DFT results

Within r2SCAN+rVV10, F6Hg2U (P-31m) is found to have a magnetization of 0.076 T and a spin polarization at the Fermi level of 77 %.